compound, space group, theory, result
PbHf4SiAs6, #121, LDA, atomic volume 18.7 Å³ per atom
cobalt carbodiimide, #194, PBEsol, frequency of the lowest Γ-point optical mode (negative values denote imaginary frequencies) 78.23 cm-1